Within DFT (PBEsol), Al4P2AsSb (P3m1) is found to have a transverse speed of sound in a polycrystal of 3.351 km/s and an elastic Debye temperature of 390.7 K.

Ag2CdSiS3Te (Cm) was studied in DFT (PBEsol), where its transverse speed of sound in a polycrystal equals 1.807 km/s and its elastic Debye temperature equals 211.9 K.

TaWAs2 (Amm2) was studied in PET-OMAD-S (machine-learned potential), where its transverse speed of sound in a polycrystal equals 2.367 km/s and its elastic Debye temperature equals 312.3 K.

Within PET-OMat-S (machine-learned potential), Mg3Y2CuAu (Amm2) is found to have a transverse speed of sound in a polycrystal of 1.804 km/s and an elastic Debye temperature of 210.9 K.